Calculated properties

| Compound | Case | Theory | Remark | Result |
|---|---|---|---|---|
| reaction (MeCp)* → cyclo[C(CH2)CHCHCHCH]* + H* on Ir(211) | - | optB88-vdW//rev-vdW-DF2 | not checked against measurements | reaction energy at infinite separation of the adsorbed species -0.44 eV |
| Si40O40N18C10H14 model of amorphous SiOCN with 11 at.% hydrogen | reaction Si-N + HF → Si-F + H-N of one molecule with one Si-N bond, typical-bond average, N = 3 | r2SCAN+rVV10 | this method missed its lab check on reaction energies; the glass is a bond-switching model; at some sites the attacked bond doesn't fully break | energy of the product minus that of the free molecule plus the empty glass 0.41 eV |
| Si(100)-(2×1), with one F on each dimer atom | etch step (*Si)2GeF2 + F(g) → Ge-F-Si, with the radical bridging the two atoms whose bond has parted (F• breaking the Ge-Si back bond, from the Ge side; once the site has reacted with 1 F2; Ge in place of the reacting Si atom), 1.18 nm² cell | RPBE//r2SCAN+rVV10 | not checked against measurements; its electronic state is in doubt; other bonds change too | reaction energy from the separated reactants to the product -2.39 eV |
| decomposition of surface-bound CH3N(C)CHCN(CH)CH3 to surface-bound CH3N(C)CHCN(C)CH3 and hydrogen adatom on Co(0001) | - | rev-vdW-DF2 | not checked against measurements | reaction energy at infinite separation of the adsorbed species -0.31 eV |
| elementary step SiBr3CH3* → SiBr3* + CH3* over the Si termination of hexagonal MoSi2(10-11) | - | RPBE//rev-vdW-DF2 | not checked against measurements; the surface itself rearranges | reaction energy at infinite separation of the adsorbed species 0.18 eV |
| the reaction MoH* + H* → Mo* + H2* on Mo/N-terminated β-Mo2N(001) | - | RPBE//rev-vdW-DF2 | this method puts whole depositions too far uphill | reaction energy at infinite separation of the adsorbed species 0.51 eV |
| W(110) surface, no adsorbates or surface termination groups | reaction MoOCl4 → MoOCl3* + Cl* (dissociative adsorption), 1.13 nm² supercell | rev-vdW-DF2//r2SCAN+rVV10 | not checked against measurements | reaction energy relative to the separated reactants -6.26 eV |
| reaction AlH2(acac)* → AlH(acac)* + H* on Al/Co-terminated CoAl(110) | acac: acetylacetonate | rev-vdW-DF2 | this method puts whole depositions too far uphill | reaction energy at infinite separation of the adsorbed species -0.09 eV |
| OH-terminated amorphous HfO2 (6.7 OH nm⁻²) | reaction O-H* + HfCp(OMe)3 → O-Hf(OMe)3* + CpH (HfCp(OMe)3 = (cyclopentadienyl)trimethoxohafnium), surface cell area 1.19 nm² | r2SCAN+rVV10 | not checked against measurements; one patch of a glass that a learned potential made | reaction energy to the adsorbed products, relative to the separated reactants -2.10 eV; ΔEr for non-interacting reactants going to non-interacting products -1.61 eV; net reaction energy with reactants and products at infinite separation and the surface annealed -1.75 eV; byproduct desorption energy, E_des 0.49 eV |
| reaction cyclo[CCCHCHCH]* → CCHCHCHC* on Sc/Si-terminated ScSi(010) (axes c < a < b) | - | r2SCAN+rVV10//rev-vdW-DF2 | not checked against measurements | reaction energy at infinite separation of the adsorbed species 0.57 eV |
| hydroxylated (-111) surface of monoclinic ZrO2, bearing 4.5 bridging OH groups per square nanometre | reaction O-H* + O-Hf(C5H5)(NMe2)2* → (O)2Hf(C5H5)(NMe2)* + HNMe2 (later ligand exchange; following O-H* + HfCp(NMe2)3 → O-Hf(C5H5)(NMe2)2* + HNMe2; the grafted Hf is bonded to two O of the surface), 1.33 nm² supercell | ωB97M-V//r2SCAN+rVV10 | not checked against measurements | net reaction energy to the desorbed, separated products 0.54 eV; reaction energy to separated products at the most favorable site found 0.25 eV; reaction energy to the adsorbed products, before desorption -0.03 eV; E_des (product) 0.58 eV |
| the reaction Al(CH3)Br2* → AlBr2* + CH3* on Al-terminated Al3Ti(110) | - | rev-vdW-DF2 | this method puts whole depositions too far uphill | reaction energy at infinite separation of the adsorbed species 0.31 eV |
| the reaction SiH3Cl* → SiH3* + Cl* on Si-terminated C54-TiSi2(111) precovered with 8.8 Si per nm² | 1.36 nm² cell | rev-vdW-DF2 | not checked against measurements | reaction energy at infinite separation of the adsorbed species -0.47 eV |
| splitting of adsorbed CNH into adsorbed CN and one hydrogen adatom on the nitrogen-terminated (10-11) plane of epsilon-phase TaN | - | rev-vdW-DF2 | not checked against measurements | reaction energy at infinite separation of the adsorbed species -0.71 eV |
| amorphous Si2N2O | reaction Si-O + HCl → Si-Cl + H-O of one molecule with one Si-O bond, mean over 3 typical bonds | PBE0-D3(BJ) on r2SCAN+rVV10 geometries | the same calculation in r2SCAN+rVV10 missed its lab check on reaction energies; a learned potential made the glass; many such bonds gave no path; at some sites the attacked bond doesn't fully break | energy of the product minus that of the free molecule plus the empty glass 1.28 eV |
| reaction of adsorbed Al(CH3)2Cl2 with adsorbed Cu to form adsorbed Al(CH3)Cl2 and adsorbed Cu(CH3) on the Al-terminated (001) surface of θ-phase CuAl2 | - | RPBE//rev-vdW-DF2 | this method puts whole depositions too far uphill; the surface itself rearranges | reaction energy at infinite separation of the adsorbed species -0.34 eV |
| CH3C(CH2)(O)C(CH2)CH2* + O* → CH3C(CH2)(O)C(CH)CH2* + OH* step on the (10-11) surface of Ru | - | rev-vdW-DF2 | not checked against measurements | reaction energy at infinite separation of the adsorbed species 0.31 eV |
| cyclo[C(O)CCCHCHCHCHCH]_ad → CCCHCHCHCHCHCO_ad on the (111) surface of Cu | - | RPBE//rev-vdW-DF2 | not checked against measurements | reaction energy at infinite separation of the adsorbed species 0.50 eV |
| the reaction SiClN(CH3)2* → SiN(CH3)2* + Cl* on Si-terminated PtSi(011) (axes b < a < c) | - | RPBE//rev-vdW-DF2 | not checked against measurements | reaction energy at infinite separation of the adsorbed species -0.15 eV |
| CH3CH2CH3(a) → CH3CH2CH2(a) + H(a) on CoSi(100)-Co/Si | - | optB88-vdW//rev-vdW-DF2 | not checked against measurements | reaction energy at infinite separation of the adsorbed species 0.19 eV |
| reaction Hf(N(CH3)2)2(NH2)* → Hf(HN(CH3)2)(N(CH3)2)(NH)* on Hf/N-terminated HfN(100) | - | r2SCAN+rVV10//rev-vdW-DF2 | this method puts whole depositions too far uphill; the program warned about an electronic state | reaction energy at infinite separation of the adsorbed species 0.53 eV |
| reaction Ni(acac)* + H* → Ni* + Hacac* on Al/Ni-terminated NiAl(110) | Hacac: acetylacetone (enol), acac: acetylacetonate | optB88-vdW//rev-vdW-DF2 | this method puts whole depositions too far uphill | reaction energy at infinite separation of the adsorbed species 1.14 eV |
| bare TiN(100) surface | reaction Mo(NtBu)2(NMe2)2 → Mo(NtBu)2(NMe2)* + NMe2* (Mo(NtBu)2(NMe2)2 = bis(tert-butylimido)bis(dimethylamido)molybdenum) at a full inhibitor layer of bis(dimethylamino)dimethylsilane (bound by SiMe2(NMe2)2 → SiC4H12N* + C2H6N*; 1.1 per nm²), less one molecule per cell,, surface cell area 1.78 nm² | optB88-vdW//r2SCAN+rVV10 | not checked against measurements | reaction energy to the adsorbed products, relative to the separated reactants -3.23 eV |
| SiH3CH2CHCH2* → SiH2CH2CHCH2* + H* step on the Si-terminated IrSi(011) slab (axes b < a < c) | - | optB88-vdW//rev-vdW-DF2 | not checked against measurements; a pose with a barely broken bond is lower | reaction energy at infinite separation of the adsorbed species -1.27 eV |
| CH3CH* → CH3C* + H* on the Si-terminated CoSi2(111) surface | - | optB88-vdW//rev-vdW-DF2 | not checked against measurements | reaction energy at infinite separation of the adsorbed species 0.71 eV |
| amorphous HfAl2O5 | reaction Al-O + HF → Al-F + H-O of one molecule with one Al-O bond, at one 1.88 Å bond picked for a low product, with the attacked Al bonded to 6 O, and the leaving O to 3 Al at angles of 89° and 120° to the bond | r2SCAN on r2SCAN+rVV10 geometries | the same calculation in r2SCAN+rVV10 missed its lab check on reaction energies; a learned potential made the glass; other bonds change too; the search is unsure in glasses with a metal; the molecule falls apart with no barrier; includes a lasting rearrangement of the glass | energy of the product minus that of the free molecule plus the empty glass -1.51 eV |
| OH-terminated amorphous Al2O3 (7.2 OH nm⁻²) | reaction O-H* + Mo(NMe2)4 → O-Mo(NMe2)3* + HNMe2 (Mo(NMe2)4 = tetrakis(dimethylamido)molybdenum), surface cell area 1.11 nm² | optB88-vdW//r2SCAN+rVV10 | not checked against measurements; a structure isn't fully relaxed; one patch of a glass that a learned potential made; the slab has a lower form | reaction energy to the adsorbed products, relative to the separated reactants -1.56 eV; byproduct desorption energy, E_des 0.68 eV |
| otherwise clean Si(001)-2×1, with its top layer of Ge | reaction GaCH3* → Ga* + CH3* (decomposition of an adsorbed fragment; the group's CH3 moves to a surface Ge atom that is two bonds from its site) bridging the two atoms of one dimer (Ge and Ge), 2.36 nm² cell | r2SCAN+rVV10 | not checked against measurements; the initial surface has a lower form; the surface rearranged as it relaxed | reaction energy -0.95 eV |
| decomposition of surface-bound CH2CHCH to surface-bound CH2CHC and hydrogen adatom on Rh(111) | - | rev-vdW-DF2 | not checked against measurements | reaction energy at infinite separation of the adsorbed species -0.22 eV |
| Pt(111): cyclo[C(CH3)CH2CH2CH2CH2]* → cyclo[C(CH3)CH2CH2CH2CH]* + H* | - | RPBE//rev-vdW-DF2 | not checked against measurements | reaction energy at infinite separation of the adsorbed species -0.29 eV |
| reaction Ru(dmbd)* → Ru* + dmbd* on Ru/Si-terminated CsCl-type RuSi(110) | dmbd: 2,3-dimethylbutadiene | r2SCAN+rVV10//rev-vdW-DF2 | this method puts whole depositions too far uphill | reaction energy at infinite separation of the adsorbed species 1.05 eV |
| the reaction CH2NH2* → CH2* + NH2* on Si-terminated Mo3Si(110) | - | optB88-vdW//rev-vdW-DF2 | not checked against measurements | reaction energy at infinite separation of the adsorbed species -0.25 eV |